DFT results

| formula | symmetry | method | remark | result |
|---|---|---|---|---|
| Zn5S4Te | R3m, no. 160 | PET-OMAD-S+D3(BJ) (machine-learned potential) | - | elastic modulus C44 24.95 GPa |
| Rh3Pd2Ni2 | R3m, no. 160 | MACE-MPA-0 (machine-learned potential) | - | elastic modulus C44 83.35 GPa |
| CdSrNF | R3m, no. 160 | SevenNet-0 (machine-learned potential) | doubtful: it relaxed to a cell whose proportions differ from the given one's by over 8% | elastic modulus C44 3.83 GPa; Poisson's ratio (Hill) 0.321 |
| Zn3SeTe2 | P3m1, no. 156 | Stillinger-Weber (force field) | - | elastic modulus C44 25.23 GPa; Poisson's ratio (Hill) 0.321; polycrystalline longitudinal sound velocity 4.399 km/s; S-wave velocity of the polycrystalline material 2.261 km/s; θD from the mean sound velocity 252.9 K |